DFT results

Cu2ScAlO4 (P-3m1) by PBEsol (remark: doubtful) -> hole effective mass (harmonic mean over directions) 1.356 mₑ
Ca₂GaTaN₄ (P4mm) by PBEsol (remark: doubtful) -> hole effective mass (harmonic mean over directions) 0.790 mₑ
TiO₂ (P4₂/nmc), using the HfO₂ cell parameters by AM05 -> hole effective mass (harmonic mean over directions) 1.241 mₑ [expt.: unstrained TiO2 (anatase, I41/amd): hole mass = 0.8 m_e]
Hf3ZrO8 (P-4m2), +2% biaxial strain in the (110) plane by PBEsol (remark: doubtful) -> hole effective mass (harmonic mean over directions) 1.241 mₑ
Sr₂BiNbO₆ (Pmm2) by LDA (remark: doubtful) -> hole effective mass (harmonic mean over directions) 1.137 mₑ
Ba₂ZrTiO₆ (Amm2) by PBEsol (remark: doubtful) -> hole effective mass (harmonic mean over directions) 1.323 mₑ
SnSi₄C₅ (P3m1), uniaxially strained by -3% along [1-100], zero transverse strain by PBE -> hole effective mass (harmonic mean over directions) 0.595 mₑ, E_strained − E_unstrained 14.28 meV/atom, uniaxial tensile stress (negative in compression) -13.11 GPa
LaYO₃ (P-3m1), biaxial ε∥ = -0.8%, (0001) plane by r2SCAN+D3(BJ) -> hole effective mass (harmonic mean over directions) 6.742 mₑ
WMoO₆ (P2₁/m), -3% [001] uniaxial strain by r2SCAN+rVV10 -> hole effective mass (harmonic mean over directions) 1.689 mₑ
Pb₂ZrTiO₆ (Amm2), biaxial ε∥ = +2.25%, (001) plane by PBEsol -> hole effective mass (harmonic mean over directions) 0.600 mₑ, E_strained − E_unstrained 8.574 meV/atom, half-trace of the in-plane stress tensor (compression negative) 4.787 GPa
GeSi2O6 (C222), -1.6% biaxial strain in the (010) plane by PBEsol (remark: doubtful) -> hole effective mass (harmonic mean over directions) 2.982 mₑ
KSrHfBiO6 (F-43m) by PBEsol (remark: doubtful) -> hole effective mass (harmonic mean over directions) 1.339 mₑ
Sr2LaNbO6 (Amm2) by LDA (remark: doubtful) -> hole effective mass (harmonic mean over directions) 0.787 mₑ
Al₅P₃As₂ (R3m) by PBEsol -> hole effective mass (harmonic mean over directions) 0.331 mₑ
Ga₃AlAs₄ (Amm2), -4.5% [001] uniaxial strain by PBE -> hole effective mass (harmonic mean over directions) 0.069 mₑ, E_strained − E_unstrained 10.79 meV/atom, uniaxial tensile stress (negative in compression) -3.030 GPa
ZnSiO₃ (C2/m) by LDA (remark: doubtful) -> hole effective mass (harmonic mean over directions) 1.855 mₑ
LiCO2 (P21/c) by LAK -> hole effective mass (harmonic mean over directions) 1.760 mₑ
Na₂PdC₂ (P-3m1), 10 GPa by PBEsol -> hole effective mass (harmonic mean over directions) 1.557 mₑ
α-quartz SiO₂ (P3₁21), biaxial ε∥ = -0.5%, (0001) plane by PBE (remark: doubtful) -> hole effective mass (harmonic mean over directions) 3.440 mₑ
InGa₂AlSe₆ (Cm) by PBEsol+D3(BJ) -> hole effective mass (harmonic mean over directions) 0.791 mₑ
Ba₂ZrPbO₆ (P4/mmm), uniaxially strained by +2% along [001], zero transverse strain by r2SCAN (remark: doubtful) -> hole effective mass (harmonic mean over directions) 0.873 mₑ
NaLiTe (P4/nmm) by r2SCAN -> hole effective mass (harmonic mean over directions) 0.529 mₑ, Hill-averaged shear modulus GH 15.87 GPa, aggregate Young's modulus Y (VRH) 39.26 GPa, elastic stiffness coefficient c11 54.10 GPa, elastic stiffness coefficient c12 5.31 GPa
CsSnClIBr (P4/mmm), +2.4% [100] uniaxial strain by r2SCAN -> hole effective mass (harmonic mean over directions) 0.056 mₑ, uniaxial tensile stress (negative in compression) 0.956 GPa
In₂SeS (P-6m2), +2% biaxial strain in (0001), no Poisson relaxation by r2SCAN+rVV10 -> hole effective mass (harmonic mean over directions) 0.232 mₑ, E_strained − E_unstrained 6.729 meV/atom, half-trace of the in-plane stress tensor (compression negative) 1.904 GPa